Calculated properties

According to DFT-r2SCAN, a random solid solution of Co2Fe0.75Mn0.25Al in Fm-3m has a heat of mixing of -3.5 meV/atom, an alloy interaction parameter of -0.076 eV per shared site, a net spin magnetic moment per atom of 1.21 μB/atom, a calculated density of 7.34 g/cm3 and a (V − V_Vegard)/V_Vegard of 0.0 %.

According to DFT-r2SCAN, a random solid solution of Nb1.5Hf1.5Si2 in P4/mbm has a heat of mixing of -32.5 meV/atom, an alloy interaction parameter of -0.217 eV per shared site, a calculated density of 9.16 g/cm3 and a (V − V_Vegard)/V_Vegard of -0.5 %.

According to r2SCAN+rVV10, a random solid solution of Ge0.622Zn0.378Te in R3m (remark: The semilocal gap was 0.06 eV narrower at other k-points than at the end members' valleys, so the gap is too wide by about that) has a heat of mixing of 5.9 meV/atom, an alloy interaction parameter of 0.050 eV per shared site, a calculated density of 5.91 g/cm3 and a (V − V_Vegard)/V_Vegard of -2.3 %.

At the DFT-r2SCAN level, a random alloy of La0.5Ca0.5Mg2Ni9 in R-3m shows a heat of mixing of 0.9 meV/atom, an alloy interaction parameter of 0.043 eV per shared site, a net spin magnetic moment per atom of 0.29 μB/atom, a calculated density of 6.97 g/cm3 and a (V − V_Vegard)/V_Vegard of 0.0 %.

At the DFT-r2SCAN level, a random alloy of In0.5Sc0.5TaO4 in P2/c shows a heat of mixing of 2.5 meV/atom, an alloy interaction parameter of 0.061 eV per shared site, a calculated density of 7.57 g/cm3 and a (V − V_Vegard)/V_Vegard of 0.0 %.

According to DFT-r2SCAN, a random solid solution of Cu2Zn0.5Mg0.5SiS4 in Pmn2_1 has a heat of mixing of 1.4 meV/atom, an alloy interaction parameter of 0.046 eV per shared site, a calculated density of 3.73 g/cm3 and a (V − V_Vegard)/V_Vegard of 0.0 %.

According to DFT-r2SCAN, a random solid solution of Zn0.867Pb0.133S in F-43m has a heat of mixing of 46.8 meV/atom, an alloy interaction parameter of 0.810 eV per shared site, a calculated density of 4.60 g/cm3 and a (V − V_Vegard)/V_Vegard of -1.8 %.

At the DFT-r2SCAN level, a random solid solution of Ti3Ga0.75Ge0.25C2 in P6_3/mmc shows a heat of mixing of -6.8 meV/atom, an alloy interaction parameter of -0.218 eV per shared site, a calculated density of 5.31 g/cm3 and a (V − V_Vegard)/V_Vegard of -0.1 %.

At the DFT-r2SCAN level, a random solid solution of Ga0.65In0.35TaO4 in P2/c shows a heat of mixing of 12.5 meV/atom, an alloy interaction parameter of 0.330 eV per shared site, a calculated density of 8.23 g/cm3 and a (V − V_Vegard)/V_Vegard of 0.1 %.

According to DFT-r2SCAN, a random solid solution of (Y0.9Sc0.1)2Si2O7 in C2/m has a heat of mixing of 2.5 meV/atom, an alloy interaction parameter of 0.152 eV per shared site, a calculated density of 3.96 g/cm3 and a (V − V_Vegard)/V_Vegard of -0.1 %.

According to r2SCAN+U, a random alloy of LuV0.5Cr0.5O3 in Pnma has a heat of mixing of 3.1 meV/atom, an alloy interaction parameter of 0.062 eV per shared site, a net spin magnetic moment per atom of 0.00 μB/atom, a calculated density of 8.47 g/cm3 and a (V − V_Vegard)/V_Vegard of -0.3 %.

According to DFT-r2SCAN, a random solid solution of Ti3Al0.5Ga0.5 in P6_3/mmc has a heat of mixing of 0.8 meV/atom, an alloy interaction parameter of 0.013 eV per shared site, a calculated density of 4.87 g/cm3 and a (V − V_Vegard)/V_Vegard of 0.0 %.

At the DFT-r2SCAN level, a random solid solution of Ti3Si0.5Ge0.5C2 in P6_3/mmc shows a heat of mixing of 0.8 meV/atom, an alloy interaction parameter of 0.019 eV per shared site, a calculated density of 4.97 g/cm3 and a (V − V_Vegard)/V_Vegard of 0.0 %.

According to r2SCAN+rVV10, a random solid solution of Mo(S0.8855Se0.1145)2 in R3m has a heat of mixing of 0.7 meV/atom, an alloy interaction parameter of 0.011 eV per shared site, a calculated density of 5.15 g/cm3 and a (V − V_Vegard)/V_Vegard of 0.2 %.

According to DFT-r2SCAN, a random solid solution of GaPAs (25.5% As) in F-43m has a heat of mixing of 4.6 meV/atom, an alloy interaction parameter of 0.049 eV per shared site, a calculated density of 4.46 g/cm3 and a (V − V_Vegard)/V_Vegard of -0.1 %.

At the r2SCAN+rVV10 level, a random solid solution of Pb0.633Ag0.367Se in Fm-3m shows a heat of mixing of 50.6 meV/atom, an alloy interaction parameter of 0.436 eV per shared site, a calculated density of 8.17 g/cm3 and a (V − V_Vegard)/V_Vegard of -0.3 %.